First-principles data

According to r²SCAN, Ni$_{2}$SrSi (R$\bar{3}$m) has a shortest Ni–Si bond length of 2.34 angstrom and a shortest Sr–Ni bond length of 2.97 angstrom.
At the r²SCAN level, Ag$_{5}$MgLa$_{4}$ (P4/mmm) shows a minimum Ag–Ag interatomic distance of 2.94 angstrom, a shortest Mg–Ag bond length of 3.00 angstrom and a shortest La–Ag bond length of 3.28 angstrom.
At the r²SCAN level, Hf6Co5Cu (Immm) shows a shortest Hf–Co bond length of 2.74 angstrom and a shortest Hf–Cu bond length of 2.76 angstrom.
At the r2SCAN+rVV10 level, AgFrPS$_{3}$ (C2/m) shows a shortest P–S bond length of 1.99 angstrom, a shortest Ag–S bond length of 2.36 angstrom and a shortest Fr–S bond length of 3.63 angstrom.
According to r2SCAN+rVV10, K3CeNp2Te6 (C2/m) has a shortest Np–Te bond length of 3.17 angstrom, a shortest Ce–Te bond length of 3.19 angstrom and a shortest K–Te bond length of 3.49 angstrom.
At the r2SCAN+rVV10 level, Na$_{6}$AtBr$_{5}$ (C2/m) shows a shortest Na–Br bond length of 2.87 angstrom and a shortest Na–At bond length of 3.15 angstrom.
At the r²SCAN level, Pt$_{4}$Mn$_{3}$Nb$_{2}$ (C2/m) shows a minimum Mn–Mn interatomic distance of 2.69 angstrom, a shortest Mn–Pt bond length of 2.74 angstrom and a shortest Nb–Pt bond length of 2.74 angstrom.
According to r²SCAN, GaZn$_{2}$Rh$_{4}$V (P4/mmm) has a shortest Rh–Zn bond length of 2.58 angstrom, a shortest V–Rh bond length of 2.58 angstrom and a shortest Rh–Ga bond length of 2.59 angstrom.
At the r2SCAN+U level, Mn$_{2}$Cu$_{2}$O$_{7}$ (C2/c) shows a shortest Mn–O bond length of 1.64 angstrom and a shortest Cu–O bond length of 1.89 angstrom.
According to r²SCAN, NH4Li2Be2F7 (Pnma) has a shortest N–H bond length of 1.02 angstrom, a shortest Be–F bond length of 1.53 angstrom and a shortest Li–F bond length of 1.82 angstrom.
According to r2SCAN+U+rVV10, Ni$_{2}$GeB$_{2}$O$_{6}$ (R$\bar{3}$) has a shortest B–O bond length of 1.39 angstrom, a shortest Ni–O bond length of 2.04 angstrom and a shortest Ge–O bond length of 2.32 angstrom.
At the r2SCAN+rVV10 level, BaTi8S16 (P-3m1) shows a shortest Ti–S bond length of 2.40 angstrom and a shortest Ba–S bond length of 3.12 angstrom.